Q: What does DFT (PBEsol) give for YSc<sub>4</sub>N<sub>5</sub> [I4/mmm]?
A: The electronic DOS in a window of about ±0.4 eV centered on the Fermi energy is 0.042 states/eV per atom.

Task: estimate the MACE-MPA-0+D3(BJ) (machine-learned potential) result for Al substituting for Si (AlSi) (site 2 of 2) in Mg<sub>4</sub>SnSi<sub>3</sub>N<sub>8</sub> [C2] (1/6 substitution).
Answer: substitution energy 1.11 eV